[mBJ] Mg2TiSiO6 [Cm], neutral missing Mg atom (6-fold site), 30-atom simulation cell (remark: doubtful): calculated widest band gap in the vicinity of the Fermi level = 2.197 eV
[HSEsol] SrCaTi2O6 [I-42m], neutral Sr antisite on the Ca site, 40-atom simulation cell: calculated widest band gap in the vicinity of the Fermi level = 3.670 eV, calculated HOMO-LUMO energy gap ΔEHL = 3.670 eV
[optB88-vdW] In2GaAl2P5 [R3m], Ge at the In position (site 1 of 2), 1 in every 8 substituted: calculated widest band gap in the vicinity of the Fermi level = 0.845 eV, calculated HOMO-LUMO energy gap ΔEHL = 0.000 eV
[PBEsol] Ti2Pt2AlP [R3m], Au at the Pt position (next to 1 Al, 3 P and 4 Ti), 1 in every 8 substituted: calculated widest band gap in the vicinity of the Fermi level = 0.665 eV, calculated HOMO-LUMO energy gap ΔEHL = 0.000 eV